DFT results

Q: What does EAM (force field) give for Ta2NiMo6 (space group C2/m, #12)?
A: The volume is 15.7 Å³/atom.